DFT results

PBEsol on r2SCAN geometries gives substitutional Au on the Ta site in amorphous Cu50Ta50 (mean over sites) (remark: not checked against measurements; a learned potential made the glass; only 2 sites gave a value; sites were chosen for an easy hop of the host's atom) a binding energy to a neighbouring Ta vacancy (positive if they attract) of 0.01 eV and a barrier to hop into a neighbouring Ta vacancy of 0.48 eV.
r2SCAN predicts that Rh on Ta's site in amorphous TaB2 (mean over sites) (remark: not checked against measurements; a learned potential made the glass; some hops differ from the host atom's; sites were chosen for an easy hop of the host's atom) has a binding energy to a neighbouring Ta vacancy (positive if they attract) of -0.08 eV and an activation energy of the vacancy hop relative to Ta's own (barrier difference less binding) of -1.22 eV.
r2SCAN gives substitutional Ti on the Ta site in amorphous Ta4N5 (mean over sites) (remark: not checked against measurements; a learned potential made the glass; some hops don't start from their lowest state; sites were chosen for an easy hop of the host's atom) a binding energy to a neighbouring Ta vacancy (positive if they attract) of -0.19 eV, a barrier to hop into a neighbouring Ta vacancy of 0.75 eV and an activation energy of the vacancy hop relative to Ta's own (barrier difference less binding) of -0.20 eV.
RPBE on r2SCAN geometries gives substitutional Sn on the Ta site in amorphous Ta50N32O18 (mean over sites) (remark: not checked against measurements; a learned potential made the glass; some hops differ from the host atom's; sites were chosen for an easy hop of the host's atom) a binding energy to a neighbouring Ta vacancy (positive if they attract) of 0.39 eV.
PBEsol on r2SCAN geometries predicts that substitutional Rh on the Ta site in amorphous Ta2N (mean over sites) (remark: not checked against measurements; a learned potential made the glass; some hops differ from the host atom's; only 1 site gave a value; sites were chosen for an easy hop of the host's atom) has a binding energy to a neighbouring Ta vacancy (positive if they attract) of -0.03 eV and an activation energy of the vacancy hop relative to Ta's own (barrier difference less binding) of 0.10 eV.
PBEsol on r2SCAN geometries gives substitutional La on the Ta site in amorphous TaN (mean over sites) (remark: not checked against measurements; a learned potential made the glass; some hops differ from the host atom's; some hops don't start from their lowest state; sites were chosen for an easy hop of the host's atom) a binding energy to a neighbouring Ta vacancy (positive if they attract) of 1.93 eV.
PBEsol on r2SCAN geometries gives substitutional B on the Ta site in amorphous Ru50Ta50 (mean over sites) (remark: not checked against measurements; a learned potential made the glass; some hops differ from the host atom's; only 1 site gave a value; sites were chosen for an easy hop of the host's atom) a binding energy to a neighbouring Ta vacancy (positive if they attract) of 0.32 eV.
r2SCAN gives substitutional W on the Ta site in amorphous TaB2 (mean over sites) (remark: not checked against measurements; a learned potential made the glass; sites were chosen for an easy hop of the host's atom) a binding energy to a neighbouring Ta vacancy (positive if they attract) of -0.05 eV, a barrier to hop into a neighbouring Ta vacancy of 1.77 eV and an activation energy of the vacancy hop relative to Ta's own (barrier difference less binding) of -0.07 eV.